Simulation summary

crystal, space group, method, result
La4O4S3, Amm2, r2SCAN, elastic constant (C11) 142 GPa; elastic constant (C12) 51.2 GPa; elastic constant (C13) 53.0 GPa; elastic constant (C22) 180 GPa; elastic constant (C23) 61.1 GPa; elastic constant (C33) 124 GPa
VCrCo2, P4/mmm, r2SCAN, elastic constant (C11) 363 GPa; elastic constant (C12) 85.6 GPa; elastic constant (C13) 154 GPa; elastic constant (C33) 290 GPa; elastic constant (C44) 151 GPa; elastic constant (C66) 63.0 GPa
Fe4RhIr, C2/m, r2SCAN, elastic constant (C11) 310 GPa; elastic constant (C12) 167 GPa; elastic constant (C13) 147 GPa; elastic constant (C22) 307 GPa; elastic constant (C23) 163 GPa; elastic constant (C33) 324 GPa
ScPd2Zn, Fm-3m, r2SCAN, elastic constant (C11) 139 GPa; elastic constant (C12) 134 GPa; elastic constant (C44) 53.9 GPa
Ni6ZnGe, P-6m2, r2SCAN, elastic constant (C11) 317 GPa; elastic constant (C12) 157 GPa; elastic constant (C13) 125 GPa; elastic constant (C33) 364 GPa; elastic constant (C44) 62.7 GPa
BaSrGaGeN, P21/m, r²SCAN+rVV10, elastic constant (C11) 84.4 GPa; elastic constant (C12) 25.0 GPa; elastic constant (C13) 32.9 GPa; elastic constant (C22) 123 GPa; elastic constant (C23) 21.1 GPa; elastic constant (C33) 83.9 GPa
silver bismuth sulfide (AgBiS2), R-3m, r2SCAN, elastic constant (C11) 109 GPa; elastic constant (C12) 56.6 GPa; elastic constant (C13) 51.7 GPa; elastic constant (C33) 81.2 GPa; elastic constant (C44) 12.3 GPa; elastic constant (C14) -1.3 GPa
Ti6PtGa5, Immm, r2SCAN, elastic constant (C44) 102 GPa; elastic constant (C55) 71.4 GPa; elastic constant (C66) 111 GPa